Simulation summary

formula & space group & case & theory & remark & result \\
\hline
CaV$_{2}$O$_{5}$ & P2$_{1}$/m, no. 11 & lutetium dopant on a calcium site (Lu$_\text{Ca}$), 1 in 4 & DFT (PBEsol) & doubtful: it relaxed to a cell whose proportions differ from the given one's by over 8% & net μ$_{spin}$ per cell 0.003 μB; maximum site-projected spin moment 0.880 μB \\
CaPdO$_{3}$ & Cmcm, no. 63 & neutral calcium vacancy (V$_\text{Ca}$), 30-atom cell & WC & - & net μ$_{spin}$ per cell 2 μB; maximum site-projected spin moment 0.296 μB \\
Ca$_{2}$NiWO$_{6}$ & P2$_{1}$/c, no. 14 & nitrogen dopant on an oxygen site (N$_\text{O}$) (site 3 of 3), 1 in 24 & DFT (PBEsol) & - & net μ$_{spin}$ per cell 7 μB; maximum site-projected spin moment 1.542 μB \\
delafossite LaCuO$_{2}$ & - & platinum dopant on a copper site (Pt$_\text{Cu}$), 1 in 8 & optPBE-vdW & - & net μ$_{spin}$ per cell 1.001 μB; maximum site-projected spin moment 0.600 μB \\
La3SbO7 & Cmcm & neutral La vacancy (7-fold site), 44-atom cell & r2SCAN meta-GGA & - & net μ$_{spin}$ per cell 3 μB; maximum site-projected spin moment 0.668 μB \\
iron tetranitride & P$\bar{1}$, no. 2 & carbon dopant on a nitrogen site (C$_\text{N}$) (3-fold site), 1 in 28 & HISS & - & net μ$_{spin}$ per cell 1 μB; maximum site-projected spin moment 1.028 μB \\
SrLaCoH$_{6}$ & F$\bar{4}$3m, no. 216 & neutral lanthanum vacancy (V$_\text{La}$), 36-atom cell & r2SCAN meta-GGA & doubtful & net μ$_{spin}$ per cell 5 μB \\
Sc$_{7}$CoBr$_{12}$ & R$\bar{3}$, no. 148 & hafnium dopant on a scandium site (Hf$_\text{Sc}$) (next to 5 Br and 1 Co), 7.14% Hf & DFT-LDA & - & net μ$_{spin}$ per cell 1 μB; maximum site-projected spin moment 0.372 μB \\
InGaSe$_{2}$ & Pmma, no. 51 & cadmium dopant on an indium site (Cd$_\text{In}$), 1 in 8 & r2SCAN+D3(BJ) & doubtful: the moment doesn't fit the electron count, so bands are partly filled on this k-mesh & net μ$_{spin}$ per cell 0.778 μB; maximum site-projected spin moment 0.064 μB \\
CsMnF4 & P4/n & Cd substituting for Mn, 1 in 4 & DFT (PBEsol) & - & net μ$_{spin}$ per cell 11 μB; maximum site-projected spin moment 3.163 μB \\
Ga$_{4}$Al$_{3}$As$_{6}$Sb & R3m, no. 160 & germanium dopant on a gallium site (Ge$_\text{Ga}$) (site 1 of 4), 1 in 12 & r2SCAN+D3(BJ) & doubtful & net μ$_{spin}$ per cell 0.237 μB; maximum site-projected spin moment 0.035 μB \\
Cu2InAlSSe3 & P1 & neutral Cu-on-Al antisite, 40-atom cell & DFT (PBEsol) & doubtful & net μ$_{spin}$ per cell 0.336 μB; maximum site-projected spin moment 0.041 μB \\
Hf$_{2}$S$_{3}$Se & P3m1, no. 156 & arsenic dopant on a sulfur site (As$_\text{S}$) (site 1 of 6), 4.17% As & r2SCAN meta-GGA & doubtful: the moment doesn't fit the electron count, so bands are partly filled on this k-mesh & net μ$_{spin}$ per cell 0.556 μB; maximum site-projected spin moment 0.128 μB \\
zinc-blende SiGe & - & rhenium dopant on a silicon site (Re$_\text{Si}$), 1 in 27 & DFT (PBEsol) & doubtful & net μ$_{spin}$ per cell 0.160 μB; maximum site-projected spin moment 0.071 μB \\
epsilon-indium monoselenide & P$\bar{6}$m2, no. 187 & silver dopant on a selenium site (Ag$_\text{Se}$) (site 1 of 2), 1 in 16 & rVV10 & doubtful: the moment doesn't fit the electron count, so bands are partly filled on this k-mesh & net μ$_{spin}$ per cell 0.803 μB; maximum site-projected spin moment 0.060 μB \\
LaAl3O6 & C2/c & Hf substituting for La, 1 in 4 & MVS & - & net μ$_{spin}$ per cell 0.997 μB; maximum site-projected spin moment 0.665 μB \\
MnPtSe$_{4}$ & C2/m, no. 12 & chromium dopant on a manganese site (Cr$_\text{Mn}$), 1 in 6 & DFT-LDA & not the ground state; doubtful: the moment doesn't fit the electron count, so bands are partly filled on this k-mesh & net μ$_{spin}$ per cell 16.87 μB; maximum site-projected spin moment 2.932 μB \\
magnesium peroxide & Pa$\bar{3}$, no. 205 & arsenic dopant on a magnesium site (As$_\text{Mg}$), 1 in 16 & r2SCAN+D3(BJ) & - & net μ$_{spin}$ per cell 1 μB \\
Sr$_{3}$Al$_{3}$Ge$_{2}$SbO$_{14}$ & P321, no. 150 & sodium dopant on a strontium site (Na$_\text{Sr}$), 1 in 6 & r2SCAN meta-GGA & - & net μ$_{spin}$ per cell 1 μB; maximum site-projected spin moment 0.106 μB \\
Rb2ThPbS4 & P2/m & neutral Pb-on-Th antisite, 32-atom cell & GAM & doubtful: the moment doesn't fit the electron count, so bands are partly filled on this k-mesh & net μ$_{spin}$ per cell 1.407 μB; maximum site-projected spin moment 0.129 μB \\
2H-molybdenum diselenide & - & vanadium dopant on a molybdenum site, 25% V & mBEEF & - & net μ$_{spin}$ per cell 1 μB; maximum site-projected spin moment 1.274 μB \\
Fr$_{2}$AgSbCl$_{6}$ & Fm$\bar{3}$m, no. 225 & neutral oxygen interstitial (O$_\text{i}$), 30-atom cell & r2SCAN meta-GGA & - & net μ$_{spin}$ per cell 2 μB \\
ilmenite CdSnO3 & R-3 & Be substituting for Sn, 1 in 8 & TASK & - & net μ$_{spin}$ per cell 2 μB; maximum site-projected spin moment 0.497 μB \\
Li2BaTiO4 & I-42m & neutral Ti-on-Li antisite, 32-atom cell & r2SCAN meta-GGA & - & net μ$_{spin}$ per cell 0.999 μB; maximum site-projected spin moment 0.456 μB \\